Simulation summary

Calculations on MoRhCu4 [F-43m] with SevenNet-l3i5 (machine-learned potential) yield a Voigt–Reuss–Hill shear modulus of 72.56 GPa, a Hill-averaged Young's modulus of 193.8 GPa, a C11 of 297.8 GPa, a C12 of 144.8 GPa, a C44 of 70.04 GPa and a VRH Poisson's ratio of 0.335.
With PET-OMat-S (machine-learned potential), we obtain for Y3Ru2In [P4/mmm] a Voigt–Reuss–Hill shear modulus of 38.41 GPa, a Hill-averaged Young's modulus of 99.81 GPa, a C11 of 155.9 GPa, a C12 of 58.71 GPa, a C13 of 49.83 GPa and a C33 of 123.7 GPa.
Calculations on MoRu8 [I4/mmm] with r2SCAN yield an atomic volume of 13.8 A^3/atom.
With r2SCAN, we obtain for Cr2PdTe6 [P-31m] (at 2 gigapascals) a magnetic moment of 0.58 μB/atom.